## amorphous InGaO_x (In/Ga = 1/5), Ga atom (with a share of the trapped electrons; neighbours O at 1.85, 1.89 and 1.91 Å; nearest metal Ga at 2.39 Å; 1.63 Å from the defect) at an O vacancy holding one H (charge -1; as H on metal; the missing O was bonded to 1 In and 2 Ga; nearest metals Ga at 1.4 Å, Ga at 1.6 Å, In at 2.4 Å, Ga at 2.9 Å and Ga at 3.4 Å)
r2SCAN meta-GGA results
remark: a learned potential made the glass; metals trap two of the electrons, and in HSE06 such forms are almost never as stable as charge +1
increase in s-electron count within the atomic sphere relative to the same atom without the defect: 0.12

## amorphous In-Ga oxide (In:Ga = 2:1), In atom (with a share of the trapped electrons; neighbours O at 2.07, 2.12 and 2.22 Å; nearest metal In at 2.86 Å; 3.28 Å from the defect) at interstitial H (charge -1; as a hydroxyl; nearest metals In at 2.6 Å, In at 2.6 Å, In at 2.8 Å, In at 2.9 Å and In at 3.3 Å)
r2SCAN meta-GGA results
remark: a learned potential made the glass; metals trap two of the electrons, and in HSE06 such forms are almost never as stable as charge +1
increase in s-electron count within the atomic sphere relative to the same atom without the defect: 0.12

## amorphous phase of In-Ga-Zn-O with 3:2:1 cation stoichiometry, In atom (with a share of the trapped electrons; neighbours O at 2.06, 2.20, 2.25, 2.26 and 2.42 Å; nearest metal In at 2.93 Å; 3.33 Å from the defect) at an O vacancy holding one H (charge -1; as H on metal; the missing O was bonded to 2 In and 1 Ga; nearest metals Ga at 1.9 Å, In at 2.3 Å, In at 2.3 Å, In at 3.3 Å and In at 3.5 Å)
r2SCAN meta-GGA results
remark: a learned potential made the glass; it may ionize in a larger cell; metals trap two of the electrons, and in HSE06 such forms are almost never as stable as charge +1
increase in s-electron count within the atomic sphere relative to the same atom without the defect: 0.05

## amorphous In-Zn oxide (In:Zn = 1:3), Zn atom (with a share of the trapped electrons; neighbours O at 1.97, 2.09 and 2.12 Å; nearest metal In at 2.55 Å; 4.7 Å from the defect) at interstitial H (charge -1; as a hydroxyl; nearest metals In at 2.6 Å, Zn at 2.7 Å, In at 2.7 Å, Zn at 2.9 Å and Zn at 2.9 Å)
r2SCAN meta-GGA results
remark: a learned potential made the glass; it may ionize in a larger cell; metals trap two of the electrons, and in HSE06 such forms are almost never as stable as charge +1; includes a lasting rearrangement of the glass
increase in s-electron count within the atomic sphere relative to the same atom without the defect: 0.08

## amorphous GaZnO_x (Ga/Zn = 2/1), Ga atom (with a share of the trapped electrons; neighbours O at 1.85, 1.90 and 1.93 Å; nearest metal Ga at 2.53 Å; 3.07 Å from the defect) at an O vacancy holding one H (charge -1; as H on metal; the missing O was bonded to 2 Ga and 1 Zn; nearest metals Ga at 1.8 Å, Ga at 1.9 Å, Ga at 3.1 Å, Ga at 3.1 Å and Zn at 3.3 Å)
r2SCAN meta-GGA results
remark: a learned potential made the glass; metals trap two of the electrons
increase in s-electron count within the atomic sphere relative to the same atom without the defect: 0.08

## amorphous GaZnO_x (Ga/Zn = 1/5), Ga atom (with a share of the trapped electrons; neighbours O at 1.86, 1.87 and 1.88 Å; nearest metal Ga at 2.51 Å; 1.58 Å from the defect) at an O vacancy (charge 0; the missing O was bonded to 2 Ga and 1 Zn; nearest metals Ga at 1.6 Å, Ga at 1.8 Å, Zn at 2.5 Å, Zn at 3.0 Å and Zn at 3.4 Å)
r2SCAN meta-GGA results
remark: a learned potential made the glass
increase in s-electron count within the atomic sphere relative to the same atom without the defect: 0.06

## amorphous GaZnO_x (Ga/Zn = 1/2), Zn atom (with a share of the trapped electrons; neighbours O at 1.86 and 2.18 Å; nearest metal Ga at 2.42 Å; 2.61 Å from the defect) at interstitial H (charge -1; as a hydroxyl; nearest metals Ga at 2.5 Å, Zn at 2.6 Å, Zn at 2.7 Å, Zn at 2.8 Å and Ga at 2.8 Å)
r2SCAN meta-GGA results
remark: a learned potential made the glass; metals trap two of the electrons, and in HSE06 such forms are almost never as stable as charge +1
increase in s-electron count within the atomic sphere relative to the same atom without the defect: 0.13

## Ga₂O₃ with an amorphous structure, Ga atom (with a share of the trapped electrons; neighbours O at 1.88, 2.01, 2.04 and 2.34 Å; nearest metal Ga at 2.64 Å; 1.67 Å from the defect) at an O vacancy (charge 0; the missing O was bonded to 3 Ga; nearest metals Ga at 1.7 Å, Ga at 1.7 Å, Ga at 2.1 Å, Ga at 3.1 Å and Ga at 3.2 Å)
r2SCAN meta-GGA results
remark: a learned potential made the glass
increase in s-electron count within the atomic sphere relative to the same atom without the defect: 0.17

## amorphous GaZnO_x (Ga/Zn = 5/1), Ga atom (with a share of the trapped electrons; neighbours O at 1.85, 1.87 and 1.89 Å; nearest metal Ga at 2.39 Å; 3.36 Å from the defect) at interstitial H (charge -1; as a hydroxyl; nearest metals Ga at 2.3 Å, Ga at 2.5 Å, Ga at 2.6 Å, Zn at 2.7 Å and Ga at 2.9 Å)
r2SCAN meta-GGA results
remark: a learned potential made the glass; metals trap two of the electrons
increase in s-electron count within the atomic sphere relative to the same atom without the defect: 0.08

## InGaZnO₄ with an amorphous structure, Ga atom (with a share of the trapped electrons; neighbours O at 1.85, 1.87 and 1.91 Å; nearest metal In at 2.68 Å; 3.06 Å from the defect) at an O vacancy holding one H (charge -1; as H on metal; the missing O was bonded to 1 In, 2 Ga and 1 Zn; nearest metals Zn at 1.9 Å, Ga at 1.9 Å, In at 2.5 Å, Ga at 2.9 Å and Ga at 3.1 Å)
r2SCAN meta-GGA results
remark: a learned potential made the glass; it may ionize in a larger cell; metals trap two of the electrons, and in HSE06 such forms are almost never as stable as charge +1; includes a lasting rearrangement of the glass
increase in s-electron count within the atomic sphere relative to the same atom without the defect: 0.08

## amorphous In-Ga-Zn oxide (In:Ga:Zn = 10:1:1), In atom (with a share of the trapped electrons; neighbours O at 2.11, 2.15, 2.17 and 2.23 Å; nearest metal In at 2.93 Å; 2.76 Å from the defect) at interstitial H (charge -1; as a hydroxyl; nearest metals In at 2.5 Å, In at 2.7 Å, In at 2.8 Å, Ga at 2.8 Å and Ga at 2.9 Å)
r2SCAN meta-GGA results
remark: a learned potential made the glass; it may ionize in a larger cell; metals trap two of the electrons, and in HSE06 such forms are almost never as stable as charge +1
increase in s-electron count within the atomic sphere relative to the same atom without the defect: 0.09

## amorphous InGaO_x (In/Ga = 1/2), In atom (with a share of the trapped electrons; neighbours O at 2.09, 2.13, 2.17 and 2.32 Å; nearest metal Ga at 2.59 Å; 1.65 Å from the defect) at an O vacancy (charge 0; the missing O was bonded to 3 In and 1 Ga; nearest metals In at 1.7 Å, Ga at 2.1 Å, In at 2.3 Å, In at 2.4 Å and Ga at 3.0 Å)
r2SCAN meta-GGA results
remark: a learned potential made the glass
increase in s-electron count within the atomic sphere relative to the same atom without the defect: 0.11